Calculated properties

At the PBE0@PBE level, ZrHf3O8 (P-4m2, No. 115) (+1.5% biaxial strain in the (100) plane) shows a computed Eg of 7.09 eV. According to DFT-PBE, BiSb (P63/mmc) has a cell volume per atom of 33.2 Å³ per atom.